First-principles data

Q: What does PET-OMAD-S (machine-learned potential) give for a two-dimensional structure of ordered W₀.₅Mo₀.₅TeSe?
A: The E_mix (reference: WMoTe₄ and WMoSe₄ sheets of the same type) is -49.48 meV/atom.

Q: What does DFT-PBE give for a two-dimensional structure of ordered W₀.₅Mo₀.₅Te₀.₂₅Se₁.₇₅ (remark: doubtful: it includes the strain energy of another functional's geometry)?
A: The E_mix (reference: WMoTe₄ and WMoSe₄ sheets of the same type) is -6.862 meV/atom.